Computed values

compound & symmetry & system & functional & remark & result \\
\hline
amorphous In-Zn-O with In:Zn = 1:1 & - & Zn atom (bonded to 4 O; 3.92 Å from the defect) at interstitial H (charge -1; as a hydroxyl; nearest metals In at 2.5 Å, In at 2.7 Å, In at 2.8 Å, In at 2.8 Å and In at 3.1 Å) & r2SCAN & not checked against measurements; a learned potential made the glass; it may ionize in a larger cell; metals trap two of the electrons, and in HSE06 such forms are almost never as stable as charge +1; without the cell's charged background, about 0.2 eV higher per unit of positive charge; with the core hole its sign may differ & initial-state chemical shift of the Zn 1s binding energy from its mean in the defect-free film -0.25 eV; initial-state chemical shift of the Zn 1s XPS binding energy from the same atom's defect-free value -0.03 eV \\
a-SiO₂ with 4.1 surface OH sites per nm² & - & band of the O-H stretch of hydrogen-bonded OH bonded to Si (the lower in wavenumber of 2 such; one mode per cell) at the reacting site before the step O-H* + O-MoCl4* → (O)2MoCl3* + HCl (earlier: MoCl5 binds at O-H and loses Cl as HCl), 1.5 nm² cell & r2SCAN+rVV10 & such values missed their lab check in r2SCAN+rVV10; one small patch, and a learned potential made the glass; rough for a hydrogen-bonded group & 0→1 transition wavenumber (Morse oscillator estimate) 3362 cm^-1 \\
abstraction reaction Si(CH₃)₄ + Br → Si(CH₂)(CH₃)₃ + HBr in the gas phase & - & - & ωB97M-V//ωB97X-D3(BJ) & - & H(products) − H(reactants) at 298 K 66.7 kJ mol⁻¹; ΔG of reaction at 100 °C and 1 bar 45.8 kJ mol⁻¹; ΔG of reaction at 200 °C and 1 bar 40.4 kJ mol⁻¹; ΔG of reaction at 300 °C and 1 bar 34.9 kJ mol⁻¹; ΔG of reaction at 400 °C and 1 bar 29.5 kJ mol⁻¹ \\
4H-silicon carbide & - & boron–gallium defect pair (B(C)–Ga(Si)), 4H polytype, charge 0, on the C site with 4 Si at 1.89 Å and the Si site with 4 C at 1.89 to 1.90 Å, atom: Si with 3 C at 1.87 to 1.91 Å and 1 B at 1.92 Å, 1.9 Å from the defect & r2SCAN ΔSCF & such values missed their lab check; the frozen core may make Si's shifts 10 to 20% too large & Si 2p core-level shift relative to the same site in the perfect crystal -0.59 eV; Si 2p core-level binding energy shift relative to the average over Si sites in the perfect crystal -0.61 eV; initial-state Si 2p binding-energy shift with respect to the corresponding site in the pristine crystal -0.49 eV; screening contribution to the Si 2p binding-energy shift with respect to the corresponding site in the pristine crystal -0.10 eV \\
Ga₂O₃ in the amorphous phase & - & O atom (bonded to 3 Ga; to 4 Ga without the defect; 2.32 Å from the defect) at an O vacancy (charge 0; the missing O was bonded to 3 Ga; nearest metals Ga at 1.7 Å, Ga at 1.7 Å, Ga at 2.1 Å, Ga at 3.1 Å and Ga at 3.2 Å) & r2SCAN & not checked against measurements; a learned potential made the glass; with the core hole its sign may differ & initial-state chemical shift of the O 1s binding energy from its mean in the defect-free film -0.55 eV; initial-state chemical shift of the O 1s XPS binding energy from the same atom's defect-free value -0.19 eV \\
CHC(O)CO* → CHC(C)O* + O* on Ir(100) & - & - & rev-vdW-DF2 & this method missed its lab check & activation barrier relative to the adsorbed reactant 0.83 eV \\
beta-silicon nitride & - & oxygen–hydrogen defect pair (O(N)–Hᵢ), on the N site with 3 Si neighbours at a mean 1.74 Å, net spin 0 μB at charge -2 and 1 μB at charge -3, in a metastable form at charge -2 & HSE06 & it has rearranged away from the named sites; one charge is never the lowest (negative U); the pair isn't bound at some charges; such values missed their lab check & relaxation energy in charge state -2, from the equilibrium geometry of charge state -3 1.28 eV; electron–phonon coupling strength (Huang–Rhys factor) in charge state -2, from the geometry of charge state -3 27; effective phonon frequency ħΩ for charge state -2 in the -2/-3 configuration coordinate diagram 42 meV; effective phonon frequency ħΩ for charge state -3 in the -2/-3 configuration coordinate diagram 40 meV; PL FWHM (0 K, hole capture, initial charge -3) 0.58 eV \\
monoclinic zirconia & - & chlorine–tantalum defect pair (Cl(O)–Ta(Zr)), charge +1, spin 1/2, on the O site with 3 Zr at a mean 2.09 Å, about C1 symmetry & r2SCAN on HSE06 geometries & - & spin population summed over all Cl atoms 0.03 electrons; spin population summed over all O atoms 0.25 electrons; spin population summed over all Ta atoms 0.58 electrons; spin population summed over all Zr atoms 0.14 electrons \\
Si–O bond cleavage in Si(OH)₂F-OSi(OH)₃ (a cluster model of SiO₂) by HF₂⁻ in aqueous solution & - & 6 further explicit waters, etchant at 1 mol/L, an alternative to the lowest path found, associative path & LC-ωPBE-D3(BJ)/SMD//B3LYP-D4 & this method missed its lab check & ΔG‡ at 25 °C (maximum rise in G from the reactants or any prior minimum) 47.1 kJ mol⁻¹ \\
complex of a regular Si–Si bond and added Cl close to the Si(001)–SiO₂ interface (structural model 2) & - & 1.9 Å into the Si from interface 1 & HISS & one site in one model; the passivant doesn't stay bonded at the defect; the defect moves or rebonds away from this site; its rebonding leaves an atom further out short of a bond; the same calculation in HSE06 missed its lab check & energy of the 0/-1 charge transition level above the valence-band maximum of silicon 0.92 eV \\
a-In–Ga–Zn–O with cation ratio In:Ga:Zn = 1:3:6 & - & O atom (bonded to 3 Zn; to 1 Ga and 3 Zn without the defect; 2.45 Å from the defect) at interstitial H (charge -1; as a hydroxyl; nearest metals Zn at 2.2 Å, Zn at 2.4 Å, Ga at 2.4 Å, Zn at 2.7 Å and Zn at 2.8 Å) & r2SCAN & such values missed their lab check; a learned potential made the glass; metals trap two of the electrons, and in HSE06 such forms are almost never as stable as charge +1; includes a lasting rearrangement of the glass & C_Q(¹⁷O) 4.65 MHz; quadrupolar asymmetry parameter ηQ 0.52 \\
vertical stack of monolayer PtS₂ (top) and polar monolayer CuGaP₂Se₆ (bottom) & - & √3×√3 on 1×1 cells, rotated by 30°, the polar layer strained to fit, the polar layer's dipole away from PtS2, which lies on its side without the Cu & optB86b-vdW & not checked against measurements; the polarity is only the starting one, as the polar layer doesn't keep both & V(top vacuum) − V(bottom vacuum) -0.463 V \\
HfZrO₄ (HZO) & Pc & aluminum–titanium defect pair (Al(Zr)–Ti(Hf)), polar orthorhombic phase, Hf and Zr in alternate (001) planes, charge 0, spin 1/2, about C1 symmetry, nucleus: O with 1 Ti at 1.96 Å and 2 Zr at 2.03 to 2.28 Å, 2.7 Å from the atom with the most spin & r2SCAN on HSE06 geometries & a lower, rearranged state exists & e²qQ/h for ¹⁷O 1.89 MHz; integrated spin magnetization in the atom's Voronoi volume 0.054 electrons \\
initially bare hexagonal La2O3(0001), after adsorbing 0.8 HBr per nm² & - & reaction HBr(g) → HBr(surface, split or whole), 1.20 nm² cell & r2SCAN+rVV10 & not checked against measurements & average reaction energy from zero to this coverage -2.10 eV \\
perovskite-structured PbTiO₃ & - & (110) film at 0% biaxial strain, space group P1, pseudocubic axes a ≤ b & LDA & not checked against measurements & mean Ti polar displacement along the a axis 0.002 angstrom; average Ti polar off-centering along b 0.239 angstrom; average polar displacement of Ti along c 0.065 angstrom \\
formation of SiH₂I* and I* from SiH₂I₂* on the Ni/Si-terminated NiSi(111) slab with CO preadsorbed at a surface density of 8.6 nm⁻² & - & 1.16 nm² cell & rev-vdW-DF2 & not checked against measurements; the surface itself rearranges; it may split as it lands; the layer rearranges into a higher form than its reference, and a lower one may exist & reaction energy at infinite separation of the adsorbed species -0.42 eV \\